[MS1] FeO₆Pb₂Sb [#225] (remark: not the ground state; doubtful: the cell isn't fully relaxed): largest atomic spin magnetic moment = 4.119 Bohr magnetons